First-principles data

lanthanum diselenide (LaSe2) in Pma2; r²SCAN+rVV10; energy above the convex hull: 7 meV per atom; cohesive energy of the solid: 5.25 eV atom⁻¹; crystallographic density Dx: 6.35 g cm⁻³